formula	case	method	remark	IR band intensity per simulation cell (electric field along the surface normal) [km/mol]
a-SiO$_{2}$ (4.1 OH/nm²)	band of the Si-O stretch of OH bonded to Si (mixed with the Si-O stretch of O bonded to Hf and Si; one mode per cell) at the reacting site before the step (O)2Hf(NEtMe)2* + H2O → (O)2Hf(NEtMe)(OH)* + HNEtMe (earlier: Hf(NEtMe)4 binds at O-H and loses NEtMe as HNEtMe, then the grafted group loses NEtMe as HNEtMe to another O-H), simulation cell of 1.5 nm²	DFT-PBEsol	not checked against measurements; one small patch, and a learned potential made the glass	2.0